SnMnCd [P4/nmm] by DFT (LDA) (remark: not the ground state) → net magnetic moment μ 0.00 μ_B/atom